Calculated properties

We ran LDA on polar orthorhombic (Pca21) HfO2 with Ce on 12.5% of the cation sites (stress-free, one quasi-random Hf28Ce4O64 cell) (remark: not checked against measurements) and found that its Hill bulk modulus is 233 GPa and its Hill shear modulus is 108 GPa.